Computed values

With r²SCAN ΔSCF on r²SCAN+rVV10 geometries, we obtain for a C atom (in C10H14IrO4; bonded to 3 H and C; one of 4 alike) of the adsorbed product of the step O-H* + Ir(acac)3 → O-Ir(acac)2* + Hacac on (-111)-oriented monoclinic HfO2 after surface hydroxylation (2.3 × 10¹⁴ terminal and 2.3 × 10¹⁴ bridging OH groups/cm²) (coverage 0.76 per nm²) (remark: not checked against measurements; the product may have lower forms) a core-level C 1s binding-energy shift (relative to C bonded to 3 H and C in gaseous Ir(acac)3) of -0.19 eV, an initial-state part of the C 1s shift (relative to C bonded to 3 H and C in gaseous Ir(acac)3) of 0.73 eV and a final-state (screening) part of the C 1s shift (relative to C bonded to 3 H and C in gaseous Ir(acac)3) of -0.92 eV.